First-principles data

1. gaseous CdCl2, name: cadmium dichloride: binary-encounter-Bethe (BEB) theory on Hartree-Fock orbitals with an ωB97M-V threshold (remark: not checked against measurements) Maxwellian electron-impact ionization rate coefficient at T$_e$ = 2 eV 1.8e-16 m³/s, Maxwellian electron-impact ionization rate coefficient at T$_e$ = 3 eV 1.8e-15 m³/s, Maxwellian electron-impact ionization rate coefficient at T$_e$ = 5 eV 1.3e-14 m³/s, Maxwellian electron-impact ionization rate coefficient at T$_e$ = 10 eV 7e-14 m³/s
2. gaseous TiCl3I, name: trichloroiodotitanium: binary-encounter-Bethe (BEB) theory on Hartree-Fock orbitals with an ωB97M-V threshold (remark: not checked against measurements; Hartree-Fock's electronic state may differ from DFT's) Maxwellian electron-impact ionization rate coefficient at T$_e$ = 2 eV 4.4e-16 m³/s, Maxwellian electron-impact ionization rate coefficient at T$_e$ = 3 eV 3.7e-15 m³/s, Maxwellian electron-impact ionization rate coefficient at T$_e$ = 5 eV 2.4e-14 m³/s, Maxwellian electron-impact ionization rate coefficient at T$_e$ = 10 eV 1.2e-13 m³/s
3. gaseous [GaH3]2, name: gallium trihydride dimer: binary-encounter-Bethe (BEB) theory on Hartree-Fock orbitals with an ωB97M-V threshold (remark: not checked against measurements) Maxwellian electron-impact ionization rate coefficient at T$_e$ = 2 eV 1.6e-16 m³/s, Maxwellian electron-impact ionization rate coefficient at T$_e$ = 3 eV 1.5e-15 m³/s, Maxwellian electron-impact ionization rate coefficient at T$_e$ = 5 eV 1.1e-14 m³/s, Maxwellian electron-impact ionization rate coefficient at T$_e$ = 10 eV 5.8e-14 m³/s
4. gaseous Nb(NtBu)Cl2, name: (tert-butylimido)dichloroniobium: binary-encounter-Bethe (BEB) theory on Hartree-Fock orbitals with an ωB97M-V threshold (remark: not checked against measurements; Hartree-Fock's electronic state may differ from DFT's) Maxwellian electron-impact ionization rate coefficient at T$_e$ = 2 eV 4.7e-16 m³/s, Maxwellian electron-impact ionization rate coefficient at T$_e$ = 3 eV 3.9e-15 m³/s, Maxwellian electron-impact ionization rate coefficient at T$_e$ = 5 eV 2.7e-14 m³/s, Maxwellian electron-impact ionization rate coefficient at T$_e$ = 10 eV 1.5e-13 m³/s